Computed values

HSE06 gives a neutral iridium vacancy (site 2 of 3) in La4Ir3Cu (Pmm2) (32-atom cell, from the pure elements) (remark: doubtful: it includes the strain energy of another functional's geometry) a formation energy of 0.99 eV. PBEsol predicts that a lanthanum atom occupying a niobium lattice site in indium orthoniobate (P2/c) (1 in 4) has a substitution energy of 4.14 eV. LDA predicts that Ag7Cu2 (P-1) has a density of states within about 0.2 eV of the Fermi level of 0.252 states/eV per atom. PBEsol gives a scandium atom occupying a barium lattice site (6-fold site) in β-dibarium titanate (1 in 8) a net spin moment of the cell of 1 μB and a largest spin moment on one atom of 0.221 μB. r2SCAN gives Mg2HgZnSe4 (I-42m) a computed band gap of 1.66 eV. vdW-DF-cx gives MoReS2Te2 (Cm) a density of states within about 0.4 eV of the Fermi level of 0.250 states/eV per atom. r2SCAN gives a thallium atom occupying an indium lattice site (site 2 of 2) in PdIn (P6/mmm) (1 in 18) a lattice constant a of 5.608 Å, a lattice constant c of 4.491 Å, a mean distance from the doped site to its 6 nearest neighbours of 2.803 Å and a change in volume per atom of 0.376 %. r2SCAN predicts that the ordered Rb0.5Li0.5Br(100) surface (P4/nmm) (10.0 Å film) has an electron affinity of 1.46 eV. PBEsol gives the Ca3InO(11-20) surface (P63/mmc) (6.8 Å film) a density of states within about 0.2 eV of the Fermi level of 0.664 states/eV per atom. HSE06+D3(BJ) predicts that ordered Hf0.8Ti0.2S2 (P-3m1) has a computed widest gap near the Fermi level of 1.276 eV and a computed gap between filled and empty levels of 1.276 eV. PET-OMat-S (machine-learned potential) gives a sulfur atom occupying a selenium lattice site (site 2 of 4) in 6R-tantalum(IV) selenide (1 in 16) (remark: doubtful: it includes the strain energy of another functional's geometry) a substitution energy of -0.31 eV. r2SCAN+SOC predicts that a neutral boron vacancy in SrIr2B2 (Fddd) (30-atom cell, from the pure elements) (remark: doubtful: it includes the strain energy of another functional's geometry) has a formation energy of 2.63 eV. HSE06 gives a neutral Sn vacancy (site 3 of 4) in AuCu7Sn8 (P-3m1) (48-atom cell) a density of states within about 0.4 eV of the Fermi level of 0.290 states/eV per atom. LDA predicts that a bismuth atom occupying a zinc lattice site in ZnBF5 (C2/c) (1 in 4) has a net spin moment of the cell of 1 μB and a largest spin moment on one atom of 0.353 μB. TASK predicts that the (001) surface of Li2O (P42/mnm) (12.2 Å film) has an ionization energy of 4.86 eV. r2SCAN gives a lanthanum atom occupying an yttrium lattice site in YCuSe2 (P21/c) (1 in 8) a lattice constant a of 6.649 Å, a lattice constant b of 7.327 Å, a lattice constant c of 7.083 Å, a mean distance from the doped site to its 11 nearest neighbours of 3.191 Å and a change in volume per atom of 1.308 %.